Computed values

Task: estimate the r²SCAN on HSE06 geometries result for tantalum substituting for aluminum (TaAl) in alpha-Al2O3 (charge 0, spin 1, about C3 symmetry, nucleus: Al with 6 O at 1.81 to 1.99 Å, 3.25 Å from the atom with the most spin, mean of 3 alike) (remark: the isotropic part lacks core polarization).
Answer: isotropic ²⁷Al HFCC 9.32 MHz and ²⁷Al anisotropic hyperfine constant b (A∥ = a + 2b) 0.64 MHz

Task: estimate the HSE06 result for S on N's site next to Ti on Al's site in wurtzite AlN (space group P63mc) (charge 0, spin 1, about C3v symmetry, nucleus: Al with 4 N at 1.86 to 1.94 Å, 2.72 Å from the atom with the most spin, mean of 3 alike) (remark: the isotropic part lacks core polarization).
Answer: isotropic ²⁷Al HFCC 1.75 MHz and ²⁷Al anisotropic hyperfine constant b (A∥ = a + 2b) 0.64 MHz